DFT results

Formula & Symmetry & Functional & Remark & Result & measured \\
\hline
tetragonal CaSiP2 & I-42d, No. 122 & r²SCAN with independent particles and HSE06's gap, at long wavelengths & - & independent-particle birefringence Δn in the long-wavelength limit 0.190; n(0) (IPA) 2.93 & - \\
tetragonal Rh2Zn3 & P4/m, No. 83 & r2SCAN & - & formation energy from the elements -0.44 eV per atom & - \\
monoclinic Mg2Mn(PO4)2 & P2_1/c, No. 14 & r²SCAN+U & - & bulk modulus B 76 GPa & - \\
orthorhombic TlAgSe & Pnma, No. 62 & r²SCAN+rVV10 & - & volumetric mass density 8.99 g/cc; energy relative to competing phases -17 meV per atom; cohesive energy 3.05 eV per atom & density = 8.93 g/cm³ (TiNiSi type, X-ray diffraction) \\
Cu2MgSiSe4 & Pmn21 & Boltzmann equation in r²SCAN & - & relative coherence contribution to the lattice thermal conductivity at 300 K (BTE, r2SCAN) 3.62 %; κph anisotropy ratio (max/min, 300 K, r2SCAN-BTE) 1.20; worst-direction phonon thermal conductivity kph at 300 K (Boltzmann transport, r2SCAN) 3.10 W/m-K; mean relative phonon linewidth at 300 K (BTE, r2SCAN) 2.32 %; BTE-calculated mean phonon thermal conductivity κph at 300 K using the r²SCAN functional 3.51 W/m-K & - \\
trigonal ordered Ge0.25Si0.75O2 & P3_221, No. 154 & r²SCAN, without spin-orbit coupling, over all directions & - & me* 0.56 mₑ & - \\
monoclinic RuAsP & P2/m, No. 10 & HSE06 & - & calculated lowest direct bandgap 1.53 eV; calculated electronic band gap Eg with SOC included 0.69 eV & RuAsP (phase not stated): optical gap = 0.8 eV (298 K, approximate, sintered powder, diffuse reflectance) \\
MAX-phase Hf2AlC & - & anisotropic Eliashberg theory in r²SCAN & - & superconducting transition temperature from anisotropic Eliashberg theory with the r2SCAN functional 0.0 K & - \\
hexagonal Ba2CrNbO6 & P6_3/mmc, No. 194 & r²SCAN+U & - & mean atomic volume 13.5 Å³ per atom & - \\
rhombohedral Ir3Te2Se6 & R-3, No. 148 & r²SCAN, from the optical spectrum & - & intraband plasma frequency 2.36 eV & - \\
monoclinic indium tantalate & - & r2SCAN & - & r2SCAN phonon thermal conductivity in the a direction at 300 K from Boltzmann transport theory 12.72 W/m-K; lattice contribution to the thermal conductivity along b at 300 K (Boltzmann transport, r2SCAN meta-GGA) 9.54 W/m-K; lattice thermal conductivity along the c axis at 300 K (BTE, r2SCAN) 16.02 W/m-K; phonon mean-free-path at a normalised accumulated thermal conductivity of 0.5 at 300 K (Peierls–Boltzmann equation, r²SCAN) 49.0 nm; directionally averaged lattice thermal conductivity κl at 300 K for a monoisotopic composition (Peierls–Boltzmann equation, r2SCAN) 12.77 W/m-K; four-phonon contribution to the total scattering rate of heat-carrying phonons at 300 K (BTE, r2SCAN) 3.6 % & - \\
rock-salt lanthanum monotelluride & - & r²SCAN, for the best-conducting or the mean polarisation & above a zero of ε1 at 2.20 eV that is too damped to count & lowest plasmon energy for the most conductive or the average polarisation 10.17 eV & - \\
orthorhombic Sr4FeIrO8 & Cmmm, No. 65 & time-dependent r²SCAN & - & energy loss at the strongest EEL peak by time-dependent density functional theory 31.8 eV & - \\
trigonal Lu2UO6 & P321, No. 150 & r2SCAN & - & shear modulus G 49 GPa; elastic modulus 132 GPa & - \\
cubic BiRhTe & P2_13, No. 198 & Boltzmann equation in r²SCAN+rVV10 & - & relative coherence contribution to the lattice thermal conductivity at 300 K (BTE, r2SCAN) 0.66 %; κph anisotropy ratio (max/min, 300 K, r2SCAN-BTE) 1.00; worst-direction phonon thermal conductivity kph at 300 K (Boltzmann transport, r2SCAN) 10.92 W/m-K; mean relative phonon linewidth at 300 K (BTE, r2SCAN) 0.35 %; average lattice thermal conductivity at 300 K (r2SCAN+rVV10) 10.92 W/m-K & - \\
tetragonal Sc2BiO & P4/nmm, No. 129 & Meep, on r²SCAN & - & WGP extinction ratio at 193 nm 16.5 dB; pass-axis transmittance of the wire grid at 193 nm 28 % & - \\